With rSCAN, we obtain for B20 CrGe ((001) plane strained biaxially by -1%) an electronic density of states near the Fermi level (within about 0.2 eV) of 0.572 states/eV per atom, a spin polarisation of the electronic states near the Fermi level of -24.94 % and a maximum atom-resolved spin moment of 2.038 Bohr magnetons.
With rVV10, we obtain for Sn3CuO4 (space group Amm2) an electronic density of states near the Fermi level (within about 0.2 eV) of 0.195 states/eV per atom.
With PBEsol, we obtain for intermetallic WRhNi2 (space group I4/mmm, no. 139) ((100) biaxial strain, ε∥ = -1.5%, ε⊥ = 0) an electronic density of states near the Fermi level (within about 0.2 eV) of 0.681 states/eV per atom, an average vF of 3.366 10⁵ m/s, an elastic strain energy of 10.99 meV/atom and a mean in-plane stress (negative in compression) of -9.919 GPa.
With r2SCAN, we obtain for KHg4Bi3 (space group P4/mmm) an electronic density of states near the Fermi level (within about 0.2 eV) of 0.360 states/eV per atom.
Calculations on intermetallic ScAl2Ga6 (space group P6/mmm, no. 191) with LAK yield an electronic density of states near the Fermi level (within about 0.2 eV) of 0.381 states/eV per atom.
Calculations on Hf3Co3GeSi2 (space group P-6, no. 174) with PBEsol yield an electronic density of states near the Fermi level (within about 0.2 eV) of 0.676 states/eV per atom.
Calculations on the tantalum niobium vanadium carbide TaNbV2C3 (space group R3m, no. 160) with HSE12s yield an electronic density of states near the Fermi level (within about 0.2 eV) of 0.370 states/eV per atom.
Calculations on intermetallic RuFe3Al4 (space group P4/mmm, no. 123) with PBEsol+SOC yield an electronic density of states near the Fermi level (within about 0.2 eV) of 1.005 states/eV per atom, a maximum atom-resolved spin moment of 0.770 Bohr magnetons and a largest orbital moment magnitude on any atom of 0.048 Bohr magnetons.
With PBEsol, we obtain for intermetallic Sr3Al2Cd4 (space group C2/m, no. 12) an electronic density of states near the Fermi level (within about 0.2 eV) of 0.519 states/eV per atom, a modulus of rigidity (Hill average) of 22.55 GPa, a polycrystalline Young's modulus (Hill) of 56.53 GPa, a Poisson's ratio (Voigt–Reuss–Hill average) of 0.254, a longitudinal acoustic velocity (polycrystalline average) of 3.618 km/s and an aggregate shear-wave velocity VS of 2.079 km/s.
Calculations on Y5SeP4 (space group R-3m, no. 166) with GAM yield an electronic density of states near the Fermi level (within about 0.2 eV) of 0.201 states/eV per atom.
With r2SCAN, we obtain for TiCo2As2 (space group P-3m1) (+0.5% uniaxial strain along [1-100]) an electronic density of states near the Fermi level (within about 0.2 eV) of 0.731 states/eV per atom, an elastic strain energy of 0.145 meV/atom and a tension-positive uniaxial stress of 0.776 GPa.
With GAM, we obtain for intermetallic Hf4TiPt3 (space group Cmmm, no. 65) (same cell size and shape as Ta4TiPt3) an electronic density of states near the Fermi level (within about 0.2 eV) of 0.880 states/eV per atom.